a crystal of GeO₂ grown under hydrogen at 10^0 bar, anion share 1 and a temperature of 1000 °C, with aluminum doping of 10^15.6 per cm³ was studied in VASP (PBEsol with hybrid band edges) (remark: hydrogen from H2 or its compound with the anion, whichever gives it the lower chemical potential), where its acceptor level equals 0.313 eV.
Ta-doped WSe₂ (10^20.64 cm⁻³) grown at 900 °C with an anion share of 0.6 was studied in HSE06 with charged-cell correction, where its acceptor level equals 0.151 eV.
Li-doped ZnTe (10^19 cm⁻³) grown at 900 °C with an anion share of 1 was studied in HSE (33% exact exchange) with PBEsol spin-orbit shift, where its acceptor level equals 0.0447 eV.
Within HSE06 with charged-cell correction, WS2, doped with 10^20.38 cm⁻³ Nb, grown at 1100 °C with anion share 0.75 is found to have an acceptor level of 0.177 eV.
GaAs, doped with 10^17.5 cm⁻³ Be, grown at 750 °C with anion share 0.8 was studied in HSE (33% exact exchange) with PBEsol spin-orbit shift, where its acceptor level equals 0.0205 eV.
Na-doped Cu₂O (10^15 cm⁻³) grown at 1100 °C with an anion share of 1 was studied in VASP (PBEsol with hybrid band edges), where its acceptor level equals 0.145 eV.
Within HSE (25% exact exchange in Si, 33% in Ge), gallium-doped Ge–35% Si alloy grown at 900 °C with a dopant concentration of 10^19.83 cm⁻³ is found to have an acceptor level of 0.0244 eV.
AlSb, doped with 10^18.7 cm⁻³ Zn, grown at 700 °C with anion share 0.9 was studied in HSE (33% exact exchange) with PBEsol spin-orbit shift, where its acceptor level equals 0.0337 eV.
cubic BN, doped with 10^18.8 cm⁻³ Be, grown at 1700 °C with anion share 1 was studied in VASP (PBEsol with hybrid band edges), where its acceptor level equals 0.378 eV.
cubic-phase AlN containing 10^19 Mg atoms/cm³ after growth at 1400 °C with anion share 0.7 was studied in VASP (PBEsol), where its acceptor level equals 0.252 eV.
Within HSE (33% exact exchange), a cubic GaN crystal with 10^16.5 magnesium atoms per cubic centimeter, grown at 1200 °C and anion share 1 in a hydrogen ambient of 10^−1 bar and subsequently heat-treated at 900 °C (remark: hydrogen from H2 or its compound with the anion, whichever gives it the lower chemical potential) is found to have an acceptor level of 0.351 eV.
Within HSE06 defect energies with charge correction, 4H-SiC, doped with 10^18.9 cm⁻³ Al, grown at 1350 °C with anion share 1 and 10^−1 bar of hydrogen (remark: hydrogen from H2 or its compound with the anion, whichever gives it the lower chemical potential) is found to have an acceptor level of 0.213 eV.
Cd-doped AlN (10^18 cm⁻³) grown at 1400 °C with an anion share of 1 was studied in VASP (PBEsol with hybrid band edges), where its acceptor level equals 1.58 eV.
Be-doped GaSb (10^20.1 cm⁻³) grown at 700 °C with an anion share of 0.83 was studied in HSE (33% exact exchange) with PBEsol spin-orbit shift, where its acceptor level equals 0.0107 eV.
4H-SiC, doped with 10^20.2 cm⁻³ Al and 10^19.8 cm⁻³ Ge, grown at 2075 °C with anion share 0.9 was studied in HSE06 with charged-cell correction, where its acceptor level equals 0.213 eV.
Within our DFT code (r2SCAN), beryllium-doped AlSb containing 45 mol% AlAs, with a dopant concentration of 10^17.8 cm⁻³, after growth in 10^0 bar of hydrogen at 850 °C and anion share 1 is found to have an acceptor level of 0.0421 eV.
CuGaO₂ with Mg impurities at 10^19.7 cm⁻³, obtained under growth conditions of T = 650 °C, anion share 0.6 and Cu share 1 was studied in VASP (PBEsol with hybrid band edges), where its acceptor level equals 0.452 eV.
Li-doped (10^15.87 cm⁻³) ZnTe alloyed with 32% MgTe and grown at 1000 °C with an anion share of 0.9 was studied in VASP (PBEsol with hybrid band edges), where its acceptor level equals 0.0967 eV and its supersaturation equals -1.29 eV.
Within HSE (33% exact exchange) with PBEsol spin-orbit shift, Li-doped (10^16.5 cm⁻³) CuI alloyed with 20% CuBr and grown at 350 °C with an anion share of 0.81 is found to have an acceptor level of 0.167 eV.
P-doped ZnTe (10^19.3 cm⁻³) grown at 1000 °C with an anion share of 0.33 was studied in HSE (33% exchange) with PBEsol spin-orbit shift, where its acceptor level equals 0.0447 eV.
CuScO₂ with Ca impurities at 10^17.6 cm⁻³, obtained under growth conditions of T = 1100 °C, anion share 1 and Cu share 1 was studied in VASP (PBEsol with hybrid band edges), where its acceptor level equals 0.256 eV.
magnesium-doped AlN containing 30 mol% GaN, with a dopant concentration of 10^15.5 cm⁻³, after growth in 10^0 bar of hydrogen at 800 °C and anion share 1 followed by annealing at 800 °C was studied in VASP (PBEsol with hybrid band edges) (remark: hydrogen from H2 or its compound with the anion, whichever gives it the lower chemical potential), where its acceptor level equals 1.01 eV.
Within VASP (PBEsol with hybrid band edges), magnesium-doped AlN containing 6 mol% GaN, with a dopant concentration of 10^16.2 cm⁻³, after growth in 10^0 bar of hydrogen at 950 °C and anion share 1 followed by annealing at 800 °C (remark: hydrogen from H2 or its compound with the anion, whichever gives it the lower chemical potential) is found to have an acceptor level of 1.18 eV.
silicon with gallium and phosphorus concentrations of 10^19.65 and 10^16 cm⁻³ respectively, grown at 1200 °C under a hydrogen partial pressure of 10^−4 bar and post-annealed at 600 °C was studied in HSE (25% exact exchange in Si, 33% in Ge), where its acceptor level equals 0.0513 eV.